Compound	Space group	Case	Theory	Remark	max. site magnetic moment [Bohr magnetons]	Minimum atomic magnetic moment m_min (negative when opposite to the largest moment) [Bohr magnetons]	Summed site magnetic moments Σm_i per 5-atom cell [Bohr magnetons]
Al₃Ru₂	I4/mmm	freestanding (110) thin film (t = 0.22 nm), 1 atomic layer	DFT-r2SCAN	magnetic here, unlike the bulk, perhaps spuriously	1.08	-1.08	0.00